According to GLLB-SC, an isolated sheet of Bi<sub>2</sub>Te<sub>3</sub> (dibismuth tritelluride) has a computed lowest direct band-gap energy E<sub>dir</sub> of 2.103 eV.
At the revPBE level, GeSi<sub>5</sub>N<sub>8</sub> (I-4, no. 82) ([110] axis strained uniaxially by -1%) shows a computed lowest direct band-gap energy E<sub>dir</sub> of 3.893 eV.
According to GLLB-SC, titanium(IV) oxide(B) ((010) in-plane biaxial strain of +2.4%, no out-of-plane cell relaxation) has a computed lowest direct band-gap energy E<sub>dir</sub> of 5.045 eV. In experiments on unstrained TiO2 (anatase, I41/amd), the smallest direct gap is 3.5 eV.
According to HSE06@PBE, rock-salt caesium bromide (Fm-3m, no. 225) has a computed lowest direct band-gap energy E<sub>dir</sub> of 5.557 eV. When CsBr (Pm-3m) is measured, the band gap is 7.3 eV.